| Formula | Symmetry | System | Functional | Remark | Result |
|---|---|---|---|---|---|
| Sb5ScSe3Te6 | #1 | - | r2SCAN+D3(BJ) | - | theoretical widest band gap in the vicinity of the Fermi level 0.704 eV; theoretical ε(lowest unoccupied) − ε(highest occupied) 0.704 eV |
| AlInNSb | #156 | - | DFT-r2SCAN | - | D(E) averaged from about 0.2 eV below to about 0.2 eV above EF 0.190 states/eV per atom |
| Pd4Cu5 | Immm | neutral Cu vacancy (next to 8 Cu and 4 Pd), 27-atom cell | DFT-r2SCAN | - | average outward movement of the atoms coordinating the defect site -0.012 Å; largest atomic shift in the host crystal 0.119 Å |
| SrCa6Mg2 | P4/mmm | Cd substituting for Ca (site 2 of 3), 1 in 24 | MACE-MPA-0 (machine-learned potential) | - | substitution energy E_sub -0.36 eV |
| Sb6Y5Zr | #12 | neutral interstitial Y (Y_i), 36-atom cell, μi = μi(pure element) | PET-OMAD-S (machine-learned potential) | - | formation energy E_f 2.85 eV |
| LiO7P2Ti | #4 | Si atom occupying a P lattice site (SiP) (site 2 of 2), 1 out of 8 | vdW-DF-C09 | - | total magnetic moment per cell 3 μ_B; maximum local spin moment 0.777 μ_B |
| awaruite (FeNi3) | - | Ta atom occupying a Fe lattice site (TaFe), 1 out of 8 | DFT-r2SCAN | - | D(E) averaged from about 0.4 eV below to about 0.4 eV above EF 0.592 states/eV per atom; spin polarization near the Fermi level -54.18 %; total magnetic moment per cell 37.76 μ_B; maximum local spin moment 3.309 μ_B |
| CoNi5 | P4/mmm | (110) surface, 6.9 Å film | DFT-PBEsol | - | total magnetic moment per atom 0.82 μ_B/atom |
| CdSeSnTe | #160 | neutral Te antisite on the Se site (TeSe), periodic cell with 28 atoms | rev-vdW-DF2 | - | average outward movement of the atoms coordinating the defect site 0.117 Å; largest atomic shift in the host crystal 0.120 Å |
| AlC2Ta2Zr3 | #156 | - | DFT-PBEsol | without LO-TO splitting | highest optical phonon frequency at Γ 642 1/cm |
| CdMg3S6Zn2 | #8 | - | DFT-r2SCAN | - | theoretical widest band gap in the vicinity of the Fermi level 2.743 eV; theoretical ε(lowest unoccupied) − ε(highest occupied) 2.743 eV |
| Nb2Ru3In | P4/mmm | (110) surface, 4.5 Å film | DFT-PBEsol | - | surface energy 1.97 J/m² |
| MgLi2SiSe2S2 | C2 | - | DFT (LDA) | - | enthalpy of formation -1.11 eV atom⁻¹ |
| V5Ir | Cmmm | (010) surface, 12.5 Å film | DFT-PBEsol | - | workfunction 4.77 eV |
| KTlInTiCl6 | R3 | - | DFT-PBEsol | - | total magnetic moment per atom 0.10 μ_B/atom |
| Se3TeZr2 | #8 | 2D sheet, layer count 2 | HSE06+D3 | - | electron affinity (EA) 5.00 eV |
| GeIn4Pb3Te4 | #6 | - | r2SCAN+D3(BJ) | - | average distance d_avg from Ge to the 4 nearest atoms 2.681 Å; average distance d_avg from Pb to the 4 nearest atoms 2.829 Å |
| VIr2Te4Se2 | Cm | - | SevenNet-0 (machine-learned potential) | - | enthalpy of formation -0.31 eV atom⁻¹ |
| Ag2KSbSe4 | #121 | (100) facet, film thickness 7.0 Å | DFT-r2SCAN | - | VBM depth below vacuum 5.22 eV |
| Ge2ScY | #26 | - | PET-MAD-S 1.6 (machine-learned potential) | - | enthalpy of formation -0.92 eV atom⁻¹ |
| Ag2O4SiZn | #82 | (100) facet, film thickness 7.4 Å | DFT-PBEsol | - | VBM depth below vacuum 6.39 eV |
| Li2Si3GeAs6 | P1 | - | DFT-r2SCAN | - | atomic volume 21.9 Å³/atom |
| CuSc3 | #71 | (010) facet, film thickness 4.8 Å | r2SCAN+D3(BJ) | - | workfunction 3.45 eV |
| Pt2Si2TiZr | #26 | (010) facet, film thickness 14.9 Å | v2-sregTM | - | D(E) averaged from about 0.2 eV below to about 0.2 eV above EF 0.574 states/eV per atom |
| VSn4Se10 | C2/m | sheet, 1 layer | HSE03 | - | total magnetic moment per atom 0.09 μ_B/atom |
| DyIS | #59 | - | HISS | not the ground state | total magnetic moment per atom 1.67 μ_B/atom |
| C3O2Ti6 | #12 | - | DFT-PBEsol | - | enthalpy of formation -1.65 eV atom⁻¹ |
| AsBa3Na3Sb2 | #189 | neutral vacant Sb site (VSb), periodic cell with 27 atoms | DFT-HSE06 | - | theoretical widest band gap in the vicinity of the Fermi level 0.626 eV; theoretical ε(lowest unoccupied) − ε(highest occupied) 0.000 eV |
| Cd4Hg2MgTe8Zn | #1 | - | DFT-PBEsol | - | atomic volume 33.4 Å³/atom |
| Gd7RuI12 | R-3 | Br substituting for I (site 2 of 2), 8.33% Br | DFT-PBEsol | - | total magnetic moment per cell 50.01 μ_B; maximum local spin moment 6.968 μ_B |
| Be2F5Rb | #5 | - | SevenNet-l3i5 (machine-learned potential) | - | bulk elastic modulus 19 GPa |
| MgTe6Zn5 | #156 | Ga atom occupying a Zn lattice site (GaZn) (site 2 of 5), 1 out of 15 | DFT-HSE06 | doubtful | theoretical widest band gap in the vicinity of the Fermi level 1.449 eV |